Computed values

When InGa2P2As (space group I-4m2) is calculated with GFN1-xTB (tight binding), the bulk modulus B is 70 GPa.
We ran MACE-MPA-0+D3(BJ) (machine-learned potential) on BiGaLu₂O₆ (space group P6̄m2) and found that its bulk modulus B is 155 GPa.